DFT results

bare Mo(110) versus α-cristobalite SiO2(101) with 4.9 OCH3 per nm², initial uptake of Mo(CO)6 with no inhibitor, precursor partial pressure 10 Pa by transition-state theory on optB88-vdW//r2SCAN+rVV10 (no better than guessing on published processes) (remark: r2SCAN+rVV10 missed its lab check on sticking probabilities; first steps on ideal surfaces, not a film's selectivity; this approach missed its lab check on selectivity; uptake on Mo(110) may be too high; uptake on methoxylated cristobalite may be too low) => log10 of the uptake rate on Mo(110) over that on methoxylated cristobalite (150 °C) 13.6, log10 of the uptake rate on Mo(110) over that on methoxylated cristobalite (250 °C) 11.8, log10 of the uptake rate on Mo(110) over that on methoxylated cristobalite (350 °C) 10.6